DFT results

Formula & System & Theory & Remark & 5-cell median of log₁₀ permeability at 25 °C in the dilute limit, with permeability in mol·m/(m²·s·Pa) \\
\hline
GeS2 in non-crystalline form & one CO2 molecule & transition-state theory on r²SCAN on r²SCAN+rVV10 geometries & not checked against measurements; a learned potential made the glass; may hold only below about 10^5 Pa; uncertain by an order of magnitude or more; a real film may be far more permeable; in some cells the barrier is only a lower bound for its path & -26.4 \\